DFT results

interstitial-site C at the 86° asymmetric boundary joining (8 -9 1 5) and (4 -3 -1 -15) grain surfaces in Ru (hcp) (MLIP stability rank 3/84 (rank 1 most stable), solute coverage 0.97 atoms/nm²) was studied in DFT (PBEsol) (remark: not checked against measurements), where its E_seg relative to the most stable site in bulk Ru (negative if bound) equals -1.50 eV.